PW91 run on Hf2Ta3C5 in C2/m, P substituting for C (next to 6 Hf), 1 in 15 (remark: doubtful: it includes the strain energy of another functional's geometry) finished: substitution energy = 1.31 eV
r2SCAN run on Si2GeC in #186 finished: formation energy = 0.35 eV per atom